Calculated properties

rock-salt NdSe in Fm-3m by DFT-LDA -> magnetic moment 1.9 μB per atom